Simulation summary

Compound	Space group	Case	Method	Remark	Result	expt.
Ga2TeSe	-	neutral missing tellurium atom (site 3 of 3) in a sheet, calculated in a cell of 36 atoms	revPBE+D3(BJ)	-	calculated widest band gap in the vicinity of the Fermi level 1.175 eV; calculated energy gap between occupied and unoccupied states 1.175 eV	-
Ni2Co	C2/m, No. 12	(1 0 0) facet, 12.0-Å-thick slab	PET-OMat-S (machine-learned potential)	-	surface energy 2.2 J/m2	-
ZnCd3Se4	Cm, No. 8	(0 1 0) facet, 6.3-Å-thick slab	HSE06@PBE	-	calculated smallest direct gap 2.690 eV	-
Ti2CSn MAX phase	-	antimony replacing tin, substituted fraction x = 1/8	MACE-MPA-0 (machine-learned potential)	-	ΔE_sub -0.1 eV	-
Ge3Si3N8	Pm, No. 6	-	vdW-DF-C09	-	volume per atom 12 A^3/atom	-
PtSnS2Se2	P3m1, No. 156	antimony replacing sulfur (site 2 of 2), substituted fraction x = 1/8	DFT-LDA	doubtful	cell spin magnetic moment 0.001 μ_B; largest local spin magnetic moment μ_spin 0.000 μ_B	-
TiSi	-	film with its surfaces parallel to the (010) planes, thickness ≈ 8 Å	DFT (r2SCAN)	-	work function 3.6 eV	-
ZnLi7Si4	R-3m, No. 166	distant dopant pair	DFT (PBEsol)	-	electronic DOS in a window of about ±0.4 eV centered on the Fermi energy 0.203 states/eV per atom	-
ZrN	P63/mmc, No. 194	(10-10) facet, 8.2-Å-thick slab	DFT (PBEsol)	-	work function 3.4 eV	ZrN (Fm-3m): work function = 3.9 eV
In2SiS	R3m, No. 160	-	DFT-LDA	-	volume per atom 26 A^3/atom	-
HfZrSi2O8	I-4m2	-	RPBE	doubtful: it includes the strain energy of another functional's geometry	heat of formation -3.0 eV per atom	-
ZnMg2O3	C2/m, No. 12	(1 0 0) facet, 12.8-Å-thick slab	HSE06@PBE	-	calculated smallest direct gap 4.219 eV	-
Hf3TaSSe7	Cm	-	PBE+D3(BJ)	-	unit-cell edge length a 12.11 Å; cell length b 7.236 Å; cell length c 6.273 Å; D_calc 7.865 g/cm3; ⟨dNN⟩ 2.584 Å; cell angle beta (conventional cell) 90.01 deg	-
Zn3MgO4	Pm-3m, No. 221	-	SevenNet-0 (machine-learned potential)	-	volume per atom 10 A^3/atom	-
VS2	P42/mnm, No. 136	(1 0 0) facet, 11.3-Å-thick slab	DFT (PBE)	-	calculated energy band gap 0.0 eV	-
HfV2Si	Fm-3m, No. 225	(1 1 0) facet, 4.3-Å-thick slab	DFT (PBE)	doubtful: it includes the strain energy of another functional's geometry	surface energy 1.7 J/m2	-